Calculated properties

| crystal | functional | remark | result |
|---|---|---|---|
| zinc incorporated at one lattice site of the silicon plane that terminates the (112) surface of tetragonal MoSi2 | rev-vdW-DF2 | - | perpendicular height of zinc measured from the outermost atoms of the clean surface 0.20 Å; off-centre displacement of the zinc atom 0.31 Å; d_min(Zn–Si) 2.63 Å; d_min(Zn–Mo) 2.64 Å; net Bader charge of Zn 0.17 e; maximal displacement magnitude among host atoms 0.32 Å |
| substitutional Zn at a site 4.4 Å below the Ir(111) surface | rev-vdW-DF2 | - | perpendicular height of zinc measured from the outermost atoms of the clean surface -4.41 Å; off-centre displacement of the zinc atom 0.01 Å; d_min(Zn–Ir) 2.74 Å; net Bader charge of Zn 0.59 e; maximal displacement magnitude among host atoms 0.02 Å |
| Zn in place of one W atom in the top plane of the W(100) surface | rev-vdW-DF2 | a whole plane shifted sideways, so it may depend on the slab's size | perpendicular height of zinc measured from the outermost atoms of the clean surface 0.13 Å; off-centre displacement of the zinc atom 0.28 Å; d_min(Zn–W) 2.75 Å; net Bader charge of Zn -0.06 e; maximal displacement magnitude among host atoms 0.26 Å |